Simulation summary

1. clean α-Al₂O₃(0001) surface, etch step PF3(g) → F (on 1 Al) + PF2 (on 1 Al and 1 O), with the surface's Al-O parted (PF3 breaking its P-F bond), cell area 1.37 nm²: rev-vdW-DF2//r²SCAN+rVV10 (remark: not checked against measurements) Ea (from the adsorbed state) 0.19 eV, transition state energy ETS referenced to the free reactants -0.54 eV, activation energy of the reverse reaction 1.43 eV
2. 4H-silicon carbide, V(Si)-Fᵢ associate, 4H polytype, charge -3, on the Si site with 4 C at 1.88 to 1.89 Å, atom: C with 3 Si at 1.76 to 1.77 Å, 2.5 Å from the defect: HSE06 ΔSCF on r²SCAN geometries (remark: such values missed their lab check) C 1s BE shift referenced to the same crystallographic site in the pristine host -3.22 eV, C 1s core-level shift with respect to the site-averaged pristine bulk value -3.24 eV
3. a-InGaZnO (In:Ga:Zn = 2:3:1), 102 O atoms, defect-free quenched configuration #5: r2SCAN (remark: not checked against measurements; a learned potential made the glass) standard deviation of the initial-state O 1s core-level shift across atoms 0.38 eV, lowest initial-state O 1s core-level shift (CLS) with respect to the mean binding energy -1.00 eV, initial-state EB,max − ⟨EB⟩ for the O 1s level of these atoms 1.01 eV
4. substrate-free HfO₂ film with a thickness of 6 cation layers, cut parallel to the (100) plane of the polar Pca21 crystal, polar axis [001], bare (1×2) slab, 1 Ca on Hf sites and 1 oxygen vacancy per 51 Å², dopants in the 2nd cation layer: r²SCAN+rVV10 (remark: this method missed its lab check; includes a move of the O vacancy to the surface; the doped film is only metastable with the dopants in the middle; includes a rearrangement of a face with the dopants in the middle) E_seg(Ca) vs. slab center, negative means segregation is favored -0.747 eV per Ca
5. silicon (#194), hexagonal-diamond structure, in tension along [10-10], other stresses relaxed: r2SCAN volume change at 1% tensile strain 0.6 %, volume change at 2.5% tensile strain 1.6 %, volume change at 5% tensile strain 3.3 %, volume change at 7.5% tensile strain 5.0 %, volume change at 10% tensile strain 6.7 %, volume change at 12.5% tensile strain 8.4 %
6. zinc-blende GaP (F-43m), Sc migration by the vacancy mechanism, path: the lowest for long-range travel, on Ga's site, paired with a vacancy of Ga, charge -3: HSE06 (remark: a rival form or path lies close; not checked against measurements) volume of migration, defined as +∂Em/∂p -1.5 Å^3, lowest slope of migration energy vs. tensile biaxial strain in the (001) plane among hop orientations -43 meV/%, dE_m/dε for in-plane biaxial strain, (001) plane (ε > 0 in tension, max. over orientations) 88 meV/%, minimum strain derivative of the migration barrier over orientations, uniaxial stress along [110] (tensile strain positive) -29 meV/%, upper limit over orientations of the slope of hopping barrier versus tensile strain, uniaxial loading along [110] 80 meV/%
7. gaseous PI2, name: phosphorus diiodide: G0W0@ωB97X-D3(BJ)//ωB97X-D3(BJ) (remark: not checked against measurements) ionization energy of occupied level 1, counted from the highest, degenerate levels grouped 8.4 eV, ionization energy of occupied level 2, counted from the highest, degenerate levels grouped 9.7 eV, ionization energy of occupied level 3, counted from the highest, degenerate levels grouped 9.9 eV, ionization energy of occupied level 4, counted from the highest, degenerate levels grouped 10.0 eV, ionization energy of occupied level 5, counted from the highest, degenerate levels grouped 10.3 eV, ionization energy of occupied level 6, counted from the highest, degenerate levels grouped 11.0 eV
8. initially bare amorphous HfO2, then modified (added HF: 10.0 per nm²), recoil ejection of HF from the surface, kick along the outward normal to the group HF as a whole, which has 1 F-Hf bond to the surface and whose F lies 1.84 Å below the highest atom, 1.19 nm² cell at 0 K, one trajectory after a recoil of 1.57 eV: r²SCAN molecular dynamics (remark: may be off, as the trajectory didn't conserve energy well; a learned potential made the glass) sphere-integrated magnetic moment on the HF fragment after 13.3 fs 0.00 μ_B, sphere-integrated magnetic moment on the HF fragment after 28.3 fs 0.00 μ_B, sphere-integrated magnetic moment on the HF fragment after 44.8 fs 0.00 μ_B, sphere-integrated magnetic moment on the HF fragment after 65.8 fs 0.00 μ_B, sphere-integrated magnetic moment on the HF fragment after 92.8 fs 0.00 μ_B, sphere-integrated magnetic moment on the HF fragment after 125.8 fs 0.00 μ_B
9. clean (101) face of TiO₂ in the anatase structure, N atom (bonded to 2 C and Si) of intact adsorbed SiH3(NiPr2), 0.86 nm⁻² coverage: PBEsol ΔSCF on r²SCAN+rVV10 geometries (remark: not checked against measurements) N 1s core-level shift with respect to gaseous SiH₃(NiPr₂) (its N bound to 2 C and Si) -0.19 eV
10. freestanding (1̄11)-oriented monoclinic HfO₂ (P21/c) thin film with a thickness of 6 cation layers, 2 H₂O per face per 44 Å² cell, 2 Gd_Hf and 1 O vacancy, second-layer cation dopants: r²SCAN+rVV10 (remark: not checked against measurements) dopant-induced mean bond-vector change of cation layer 1 (layers counted from the face near the dopants) 0.49 Å, dopant-induced mean bond-vector change of cation layer 2 (layers counted from the face near the dopants) 0.48 Å, dopant-induced mean bond-vector change of cation layer 3 (layers counted from the face near the dopants) 0.19 Å, dopant-induced mean bond-vector change of cation layer 4 (layers counted from the face near the dopants) 0.09 Å, dopant-induced mean bond-vector change of cation layer 5 (layers counted from the face near the dopants) 0.04 Å, dopant-induced mean bond-vector change of cation layer 6 (layers counted from the face near the dopants) 0.03 Å
11. rhodium silicide (#62), point defect Fe(Si): r2SCAN QTAIM atomic charge q(Fe) 0.72 e, μ(Fe) 3.46 μ_B, relaxation volume ΔV_rel 2.3 Å^3, shortest Fe-Rh interatomic distance 2.48 Å, shortest Fe-Si interatomic distance 2.65 Å
12. O vacancy with added OH near the interface of SiO2 on Si(001) (model 2), located in Si, interface 1 at a distance of 0.8 Å: HISS (remark: one site in one model; a lower structure may be missing; not checked against measurements) BE relative to a free OH radical (positive = bound), charge state 0 initial and final 2.87 eV, Eb(OH) relative to the isolated OH radical, Eb > 0 if bound, EF = EV of Si 4.46 eV, OH binding energy vs. the free radical, positive when bound, EF at Si mid-gap 3.75 eV, passivation energy relative to a free OH radical (positive for binding), EF at the conduction-band edge of Si 3.05 eV